DFT results

r2SCAN+D3(BJ) gives the V$_{\mathrm{O}}$[0] defect (site 4 of 7) in MgCd$_2$Zn$_4$O$_7$ [Cm] (42 atoms per supercell, pure elements as reference) an energy of formation of 4.36 eV. rVV10 gives a Tc$_2$P$_3$(100) slab [C2/m] (thickness t = 20.4 Å) (remark: doubtful: it includes the strain energy of another functional's geometry) a surface energy per unit area of 1.27 J/m². HSE06 gives the (110) surface of Pd4NiAl5 [P4/mmm] (8.5 Å film) a N(E) within ~0.2 eV of E$_F$ of 0.321 states/eV per atom. r²SCAN predicts that Zr2MoSi2 [P4/mbm] has a formation energy of -0.85 eV per atom. PBEsol+SOC predicts that a neutral B vacancy (site 1 of 2) in Ca4SmB3O10 [Cm] (36-atom cell) has a M$_{tot}$ per cell of 8.918 μB, a largest atomic spin magnetic moment of 4.816 μB and a maximum magnitude of the site-projected orbital moment of 1.775 μB. PET-OMAD-S (machine-learned potential) gives a neutral N-on-Ga antisite in Sc3GaN [Pm-3m] (35-atom cell, from the pure elements) an energy of formation of 1.21 eV. r2SCAN+SOC predicts that a V$_8$Mo(100) slab [I4/mmm] (thickness t = 4.5 Å) (remark: doubtful: it includes the strain energy of another functional's geometry) has a surface energy per unit area of 2.75 J/m². rMS-RPBEl gives a Zr$_5$MoRh$_4$(110) slab [P4/mmm] (thickness t = 9.3 Å) (remark: doubtful: it includes the strain energy of another functional's geometry) a surface energy per unit area of 1.68 J/m². PET-OMAD-S (machine-learned potential) predicts that Hf$_3$N [R$\bar{3}$c] has a C$_{44}$ of 84.98 GPa, a Poisson's ratio (Hill) of 0.276, a longitudinal sound velocity v$_l$ (polycrystalline) of 4.227 km s⁻¹, a v$_t$ (polycrystal) of 2.351 km s⁻¹ and a Debye temperature from elastic wave velocities of 304.0 K. r²SCAN gives Ti substituting for Sc (11-fold site) in Sc6RuP2 [P31m] (1 in 18) a substitution energy of 0.54 eV. LDA gives a Ga$_3$Al$_2$P$_2$Sb$_3$(11$\bar{2}$0) slab [R3m] (thickness t = 8.3 Å) (remark: doubtful: it includes the strain energy of another functional's geometry) a surface energy per unit area of 0.66 J/m². HSE06 predicts that VMoF$_6$ [P4/mmm] has a largest atomic spin magnetic moment of 2.569 μB.